the reaction ScCl* → Sc* + Cl* on Al/Sc-terminated Al3Sc(111) precovered with 12.1 N per nm² (1.16 nm² of surface per periodic cell) was studied in RPBE//rev-vdW-DF2 (remark: the layer has a lower arrangement that the search missed; the barrier may be too high, as the path starts above the reactants' lowest state; the surface itself rearranges; the layer rearranges into a higher form than its reference, and a lower one may exist; may include a further rebuilding of the surface), where its difference in gas-referenced transition-state energy between the covered and clean surfaces (covered − clean) equals -2.25 eV.
oxygen on carbon's site in a stack of monoclinic HfO₂(001) sandwiched between TaC(001) electrodes (at a depth of 4.4 Å into the electrode from interface 1, bonded to 6 Ta, 7.5×10¹³ cm⁻²) was studied in PBEsol (remark: one site in one model; only its sign was checked against measurements), where its change in electron barrier height, ΔΦB,n (positive = higher EWF) equals 0.00 eV.